Computed values

crystal & symmetry & method & heat of formation [eV/atom] \\
\hline
hexagonal LiCdGa & P-6m2 & r2SCAN & -0.20 \\